According to r²SCAN+rVV10, substitutional tin on the aluminum site (Sn_Al) (next to 2 Co and 6 Fe) in FeCoAl2 intermetallic [Pmma] (substitution level 1/16) (remark: doubtful: it includes the strain energy of another functional's geometry) has an energy of substitution of 1.3 eV.

According to HSE06, Pb2SnSTeSe [Cmcm] (remark: doubtful: the cell and its end members may not have kept one structure) has an energy relative to the composition-weighted average of Pb2SnSSe2 and Pb2SnSTe2 in their I4/mmm forms of 14.39 meV/atom.